Calculated properties

[r²SCAN] H_i in a-In-Ga-Zn-O (In:Ga:Zn = 4:2:3), q = +1, hydroxyl, r(O–Zn) = 1.94 Å, r(O–In) = 2.11 Å, r(H···O) = 1.51 Å for the next-nearest O (remark: a learned potential made the glass; this method's wavenumbers just missed their lab check): ω(O-H), harmonic stretch = 2680 1/cm, oxygen–hydrogen bond length = 1.017 Å, net charge on H by Bader partitioning = 0.62 e
[HSE06] corundum (Al₂O₃), Cu_Al center, lowest-energy configuration for each charge state (remark: not checked against measurements): relaxation volume in charge state 0 = 2.2 Å^3